DFT results

At the r2SCAN level, Li10Mg9Ta4O24 (space group P1) shows a calculated band gap of 4.61 eV.